Calculated properties

When Cs2HgGeCl6 (Fm-3m) is calculated with PBEsol, the m_h* (harmonic average over directions) is 0.467 m₀, the G_H is 12.25 GPa, the Young's modulus E in the Hill approximation is 32.70 GPa, the elastic modulus C11 is 52.72 GPa and the elastic modulus C12 is 23.00 GPa. When ScAuO₂ (No. 166) is calculated with mTASK, the effective mass of electrons is 0.62 m₀. We ran HSE06 on B₅N₄As (No. 119) and found that its calculated E_g is 0.75 eV. When TlInZnSiTe₄ (No. 23) ([100] axis strained uniaxially by +1%) is calculated with HISS (remark: without LO-TO splitting), the highest-frequency Γ mode without LO–TO splitting is 371 1/cm. When B₃PSb₂ (No. 156) is calculated with OFR2, the volume per atom is 16.0 Å³/atom. When Cu2CdSnSeTe3 (Cm) (+1.5% uniaxial strain along [010]) is calculated with MACE-MPA-0 (machine-learned potential), the energy relative to the unstrained structure is 1.013 meV per atom and the stress along the uniaxial loading direction (positive for tension) is 0.729 GPa. We ran HSE12s on Sc2PdAl3 (R-3m) and found that its near-Fermi-level density of states (DOS, window half-width ≈ 0.2 eV) is 0.567 states/eV per atom. We ran PBEsol on NbV2CN2 (Amm2) and found that its near-Fermi-level density of states (DOS, window half-width ≈ 0.2 eV) is 0.578 states/eV per atom, its G_H is 211.3 GPa, its Young's modulus E in the Hill approximation is 520.9 GPa, its intraband plasma frequency ω_p (isotropic average) is 3.259 eV, its direction-averaged resistivity scaling figure of merit (ρ_0λ) is 12.88 10⁻¹⁶ Ω m² and its Poisson's ratio from the Hill-averaged bulk and shear moduli is 0.233. We ran vdW-DF-C09 on Cd5SSe2Te2 (I4mm) and found that its near-Fermi-level density of states (DOS, window half-width ≈ 0.2 eV) is 0.258 states/eV per atom. We ran PBEsol on Y₃GaC (No. 221) (remark: doubtful: differences from other cells or methods may come from unequal k-meshes, smearings or other settings; without LO-TO splitting) and found that its highest-frequency Γ mode without LO–TO splitting is 326 1/cm. When ZrGe (zirconium monogermanide) (No. 63) ((001) in-plane biaxial strain of +3%, no out-of-plane cell relaxation) is calculated with HSE12, the calculated E_g is 0.00 eV. As measured, unstrained ZrGe (Pnma) has a band gap of 0 eV (metallic, no gap). We ran SevenNet-0 (machine-learned potential) on CsKSbF₆ (No. 156) (fixed CsKBiF₆ cell) (remark: without LO-TO splitting) and found that its highest-frequency Γ mode without LO–TO splitting is 467 1/cm. When Mg₂Y₂AgAu₃ (No. 107) is calculated with HSE06, the formation energy from the elements is -0.63 eV/atom. When HfPt₂S₄Se₂ (No. 164) is calculated with optB86b-vdW, the formation energy from the elements is -0.86 eV/atom. We ran PBEsol on Co₂As₂O₇ (cobalt pyroarsenate) (No. 12) (15 GPa) (remark: without LO-TO splitting) and found that its highest-frequency Γ mode without LO–TO splitting is 1013 1/cm. When PtPdSi₄ (No. 123) (10 GPa) is calculated with PBEsol, the volume per atom is 15.0 Å³/atom. When PbCd₃Se₂S₂ (No. 5) is calculated with SevenNet-0+D3(BJ) (machine-learned potential), the G_H is 7.41 GPa, the Young's modulus E in the Hill approximation is 21.02 GPa, the ω_max(Γ) of the simulation cell is 258.3 1/cm, the mixing energy relative to PbCd₃Se₄ and PbCd₃S₄ in the I4̄2m structure is -2.608 meV per atom, the Poisson's ratio from the Hill-averaged bulk and shear moduli is 0.418 and the polycrystalline P-wave velocity is 3.093 km/s. We ran r²SCAN+SOC on Pd₇In (No. 139) and found that its volume per atom is 15.4 Å³/atom. We ran OFR2 on Au₄InPd₇ (No. 215) and found that its volume per atom is 19.0 Å³/atom. When InAl₃P₃As (No. 25) (1.5 GPa) is calculated with r2SCAN, the unit-cell edge length a is 3.957 Å, the unit cell dimension b is 3.957 Å, the c-axis lattice parameter is 11.20 Å, the calculated density is 3.442 g/cc, the average nearest-neighbor distance is 2.398 Å and the smallest first-neighbour distance of phosphorus is 2.367 Å. When MgCdSTe (No. 160) ((0001) plane strained biaxially by +2%) is calculated with HSE06, the calculated direct band gap is 1.702 eV. When MgCd2HgTe4 (Pm) is calculated with r2SCAN, the lowest zone-centre optic mode frequency (negative when imaginary) is 21.31 1/cm. We ran PBEsol on LuCuNO (P4/mmm) and found that its lowest zone-centre optic mode frequency (negative when imaginary) is 40.87 1/cm. We ran PBEsol on LiNbO3-type magnesium metasilicate and found that its low-frequency dielectric constant is 12.9. Measurements on MgSiO3 (phase not stated) find a static permittivity of 6 (ceramic, at 1 MHz).